Simulation summary

Task: estimate the PBEsol result for PdAu (I4/mmm) (remark: doubtful: the average over energy may be far from the value at the Fermi level itself, and can even change the other way).
Answer: average DOS within approximately ±0.4 eV of the Fermi level 0.762 states/eV per atom

Task: estimate the r²SCAN result for MnFe2Ni9 (P-3m1, No. 164).
Answer: average DOS within approximately ±0.4 eV of the Fermi level 0.544 states/eV per atom, spin polarisation near the Fermi level -45.68 % and maximum atom-resolved spin moment 3.595 μ_B

Q: What does LDA give for Nb6Zn7 (R-3m, No. 166) (-1.5% biaxial strain parallel to (0001))?
A: The average DOS within approximately ±0.4 eV of the Fermi level is 0.638 states/eV per atom and the ⟨σ∥⟩ (tension positive) is -5.277 GPa.

Q: What does LDA give for ReMoWS9 (P3m1, No. 156) (remark: doubtful)?
A: The average DOS within approximately ±0.4 eV of the Fermi level is 0.588 states/eV per atom.

Q: What does r²SCAN+rVV10 give for SnGeSi5C5 (Cm)?
A: The average DOS within approximately ±0.4 eV of the Fermi level is 0.138 states/eV per atom.

Task: estimate the PBEsol result for cubic spinel copper chromite (remark: doubtful).
Answer: average DOS within approximately ±0.4 eV of the Fermi level 0.514 states/eV per atom and spin polarisation near the Fermi level 98.24 %

Q: What does PBEsol give for RuCoNi2Si8 (R3m, No. 160) ([1-100]–[0001] shear strain: +1.5%)?
A: The average DOS within approximately ±0.4 eV of the Fermi level is 0.277 states/eV per atom, the ΔE vs. the undeformed cell is 0.525 meV/atom and the tangential stress is 0.863 GPa.

Q: What does PBEsol give for TiSe (Pnma)?
A: The average DOS within approximately ±0.4 eV of the Fermi level is 0.617 states/eV per atom.

Q: What does vdW-DF-cx give for Sr5Zr3Si8 (C2, No. 5)?
A: The average DOS within approximately ±0.4 eV of the Fermi level is 0.665 states/eV per atom.

Experiment gives HgMn (Pm-3m) an ordered moment of 3.9 μB (for Mn, neutron diffraction).
Q: What does PBE give for CsCl-type HgMn?
A: The average DOS within approximately ±0.4 eV of the Fermi level is 0.596 states/eV per atom and the maximum atom-resolved spin moment is 3.671 μ_B.

Task: estimate the LAK result for AuAg2Cu2In7 (P2, No. 3) (under 4 GPa).
Answer: average DOS within approximately ±0.4 eV of the Fermi level 0.334 states/eV per atom

Q: What does PBEsol give for Li2TaNbP2F2 (P-6m2)?
A: The average DOS within approximately ±0.4 eV of the Fermi level is 0.435 states/eV per atom.